{"formula": "orthorhombic ZnGeN2", "xc": "strained cells' stresses (r2SCAN)", "longitudinal modulus, as AMSET was given it [GPa]": 324}
{"formula": "Zr2GeSi3", "sg": "C2221", "xc": "r2SCAN", "calculated band gap [eV]": 0.0}
{"formula": "Cu2MgSiTe3Se", "sg": "No. 8", "xc": "r2SCAN+rVV10", "energy of formation [eV per atom]": -0.4}
{"formula": "LiY4Ni3", "sg": "No. 139", "xc": "r2SCAN", "root-mean-square Fermi velocity [10⁵ m/s]": 4.14, "plasma frequency along a [eV]": 4.23, "plasma frequency along b [eV]": 4.23, "plasma frequency along c [eV]": 3.51}
{"formula": "AgCuMgSiTe4", "sg": "I-4", "xc": "HSE06", "calculated band gap [eV]": 1.5}
{"formula": "IrVO5", "sg": "No. 62", "case": "double counting: following, bands: r2scan, kelvin: 600, wavelength: 633", "xc": "r2SCAN+DMFT at 600 K with no U on the anions", "gap of the paramagnet in DMFT's optics [eV]": 0.0, "reflectance at 633 nm by DMFT [%]": 17, "absorption coefficient at 633 nm by DMFT [per μm]": 14.8, "weight of the conductivity under 0.5 eV by DMFT, as a share of the bands' [%]": 97, "solar absorptance of a metal's flat surface by DMFT [%]": 70, "daylight transmittance of a metal's 10 nm film by DMFT [%]": 64}
{"formula": "Mg2MnPd6", "sg": "No. 136", "xc": "r2SCAN", "volume [Å³ per atom]": 15}
{"formula": "Cu2CdSiS4", "sg": "No. 31", "case": "temperature: 300", "xc": "Boltzmann equation in r2SCAN", "mean lattice thermal conductivity at 300 K by the Boltzmann equation in r2SCAN [W/(m K)]": 3.96, "lattice thermal conductivity in its worst direction at 300 K by the Boltzmann equation in r2SCAN [W/(m K)]": 3.39, "ratio of the best direction's lattice thermal conductivity to the worst's at 300 K by the Boltzmann equation in r2SCAN": 1.31, "mean width of the phonons, as a share of their frequency, at 300 K by the Boltzmann equation in r2SCAN [%]": 3.00, "share of the lattice thermal conductivity that is tunnelling between modes at 300 K by the Boltzmann equation in r2SCAN [%]": 4.00}
{"formula": "Na5Mg3Sb2O10", "sg": "No. 1", "xc": "r2SCAN+U, of the electrons alone, at long wavelengths", "birefringence": 0.132, "refractive index": 1.851}
{"formula": "Cr4GeS8", "sg": "No. 216", "xc": "r2SCAN", "shear modulus [GPa]": 40, "Young's modulus [GPa]": 99}
{"formula": "KSrNb2O6", "sg": "No. 123", "xc": "r2SCAN", "calculated band gap [eV]": 0.0}
{"formula": "Cu2BeSiTe4", "sg": "No. 121", "case": "(111) slab", "xc": "r2SCAN+rVV10", "remark": "may be polar", "surface energy [J/m²]": 0.6}
{"formula": "Nd5Sb3", "sg": "No. 193", "xc": "r2SCAN+rVV10", "energy of formation [eV per atom]": -1.2}
{"formula": "BaAg2GeTe4", "sg": "No. 23", "xc": "HSEsol", "volume [Å³ per atom]": 32}
{"formula": "BaS2", "sg": "No. 15", "xc": "HSE06, with r2SCAN's spin-orbit correction", "calculated band gap in the photodiode [eV]": 2.70}
{"formula": "BaMgF4", "sg": "No. 36", "xc": "Boltzmann equation in r2SCAN", "share of the lattice thermal conductivity that is tunnelling between modes at 300 K by the Boltzmann equation in r2SCAN [%]": 26.00, "ratio of the best direction's lattice thermal conductivity to the worst's at 300 K by the Boltzmann equation in r2SCAN": 1.58, "lattice thermal conductivity in its worst direction at 300 K by the Boltzmann equation in r2SCAN [W/(m K)]": 1.26, "mean width of the phonons, as a share of their frequency, at 300 K by the Boltzmann equation in r2SCAN [%]": 6.00, "mean lattice thermal conductivity in r2SCAN at 300 K [W/(m K)]": 1.7}
{"formula": "Rb2HgSnTe4", "sg": "I-42m", "xc": "r2SCAN", "net moment [μB per atom]": 0.0}
{"formula": "Tb2PbTe", "sg": "R-3m", "case": "temperature: 300", "xc": "Boltzmann equation in r2SCAN", "mean width of the phonons, as a share of their frequency, at 300 K by the Boltzmann equation in r2SCAN [%]": 0.60, "share of the lattice thermal conductivity that is tunnelling between modes at 300 K by the Boltzmann equation in r2SCAN [%]": 0.86}
{"formula": "CaNbO3", "sg": "No. 62", "case": "(101) slab", "xc": "r2SCAN", "surface energy [J/m²]": 1.4}
{"formula": "Ba5Te3I3", "sg": "No. 12", "case": "(010) slab", "xc": "r2SCAN", "work function [eV]": 2.0}
{"formula": "zavaritskite (BiOF)", "case": "gap: HSE06, wavelength: 589, thickness: 500", "xc": "r2SCAN with spin-orbit coupling, by independent particles and with the shift to HSE06's gap, where absorption reaches 1 per μm", "remark": "0.53 eV above the gap", "photon energy at which absorption reaches 1 per μm with spin-orbit coupling [eV]": 4.57}
{"formula": "Mg3NiO4", "sg": "No. 221", "xc": "r2SCAN+U", "bulk modulus [GPa]": 175}
{"formula": "CaCu10Zn2", "sg": "Fmmm", "case": "(111) surface", "xc": "r2SCAN", "surface energy [J/m²]": 1.3}
{"formula": "Cd4ZnS5", "sg": "No. 36", "xc": "r2SCAN+rVV10", "bulk modulus [GPa]": 66}
{"formula": "RbNa2CrO4", "sg": "No. 11", "xc": "a symmetry test for piezoelectricity", "largest coupling of a longitudinal thickness vibration [%]": 0.0, "largest longitudinal piezoelectric strain coefficient [pC/N]": 0.0, "size of the longitudinal piezoelectric coefficient d along c [pC/N]": 0.0, "largest longitudinal piezoelectric stress coefficient [C/m²]": 0.00, "largest transverse coefficient e31,f of a clamped film [C/m²]": 0.00, "largest longitudinal piezoelectric voltage coefficient [mV m/N]": 0.0}
{"formula": "CuCd2AlS4", "sg": "No. 82", "case": "temperature: 600, bands: hse06, carriers: holes, doping: 19", "xc": "phonons at Γ and the response to a field (r2SCAN)", "static permittivity, as AMSET was given it": 8.9, "polar phonon's effective energy [meV]": 35}
{"formula": "Sc3SbTe2", "sg": "P-3m1", "xc": "Eliashberg theory (on r2SCAN's linear response, with PBEsol's spin-orbit correction)", "coherence length without defects [nm]": 484, "product of λ and the phonons' mean square energy in r2SCAN, with any correction for spin-orbit coupling [meV²]": 119, "logarithmic mean energy of the phonons that couple in r2SCAN, with any correction for spin-orbit coupling [meV]": 12.4}
{"formula": "ZrSnO3", "sg": "No. 148", "xc": "r2SCAN", "shear modulus [GPa]": 20, "Young's modulus [GPa]": 48}
{"formula": "SrAu2SiSe4", "sg": "I222", "xc": "AMSET (on HSE06's bands)", "mobility of electrons in the photodiode [cm²/(V s)]": 41.8, "mobility of holes in the photodiode [cm²/(V s)]": 18.4}
{"formula": "NiRhTeO6", "sg": "P42nm", "xc": "Boltzmann equation in the hybrid HSE06", "share of the lattice thermal conductivity that is tunnelling between modes at 300 K by the Boltzmann equation in HSE06 [%]": 1.14, "mean width of the phonons, as a share of their frequency, at 300 K by the Boltzmann equation in HSE06 [%]": 0.78}
{"formula": "Pb2La4I3", "sg": "No. 164", "xc": "isotropic Eliashberg theory in r2SCAN", "superconducting temperature by isotropic Eliashberg theory in r2SCAN [K]": 0.0}
{"formula": "Ti5Ga3O", "sg": "No. 193", "xc": "r2SCAN", "shear modulus [GPa]": 96, "Young's modulus [GPa]": 236}